First-principles data

compound; system; functional; remark; vertical defect level above the valence band edge of amorphous Y₂O₃, charge state +2 to +1 [eV]; reorganization energy in the final charge state, q = +2 → +1 [eV]; vertical defect level above the valence band edge of amorphous Y₂O₃, charge state +1 to +2 [eV]; reorganization energy in the final charge state, q = +1 → +2 [eV]; total mass-weighted displacement, +2/+1 [amu^½ Å]
near-interface oxygen vacancy in a-Y₂O₃/a-SiO₂; site in the amorphous Y₂O₃ film, 4.3 Å off interface 1, CN = 3 (Y); HSE06; "one site in one model; a lower structure may be missing; this method missed its lab check"; 4.83; 1.10; 2.52; 1.21; 4.0